rhombohedral K4La3ScS8 [R-3m] was studied in r2SCAN+rVV10, where its VB1–VB2 splitting equals 0.00 eV.
orthorhombic CrFe14Ir [Cmmm] was studied in r²SCAN, where its principal EFG component V_zz at the Cr site equals -0.71 ×10²¹ V/m², its η of the EFG at Cr equals 0.57, its Cr quadrupolar coupling magnitude equals 2.56 MHz and its highest nuclear quadrupole resonance frequency of chromium equals 1.35 MHz.
Within r²SCAN, orthorhombic YRuGe [Pnma] is found to have an Y 4d electron count per atom (filled states) of 2.1, an occupied Y 4d band centre relative to E_F of -2.22 eV, a Ru 4d electron count per atom (filled states) of 7.5, an occupied Ru 4d band centre relative to E_F of -1.99 eV, a Ge 4s electron count per atom (filled states) of 1.3 and an occupied Ge 4s band centre relative to E_F of -9.03 eV.
Within r²SCAN, monoclinic CaZnSiO4·H2O [Cc] is found to have a VB1–VB2 splitting of 0.00 eV.
trigonal Li6CaAmO6 [P-31c] was studied in r²SCAN, where its size of the spin moment per americium atom with spin-orbit interaction included equals 4.47 μB and its net spin moment with SOC equals 4.86 μB per formula unit.
rhombohedral La2PtAl6Ge4 [R-3m] was studied in r²SCAN, where its optical absorption per unit volume of a small spherical particle in water between 400 and 700 nm equals 12 μm²/μm³ and its optical absorption per unit volume of a small spherical particle in water between 700 and 1350 nm equals 5.3 μm²/μm³.
Within r²SCAN, orthorhombic Na2HgGeO4 [Pmn21] is found to have an E above hull of 35 meV atom⁻¹, an E_coh of 3.76 eV atom⁻¹, a volumetric mass density of 5.40 g cm⁻³ and a formation energy with SOC of -1.525 eV atom⁻¹.
Within r²SCAN, the 99Ru Mössbauer spectrum of orthorhombic NbV3Ru2 [Cmmm] is found to have a Ru Mössbauer shift δ (w.r.t. Ru metal) of 0.10 mm/s, a Ru Mössbauer quadrupole coupling constant e²qQ of 0.33 mm/s, a principal EFG component V_zz at the Ru site of 4.23 ×10²¹ V/m² and a η of the EFG at Ru of 0.17.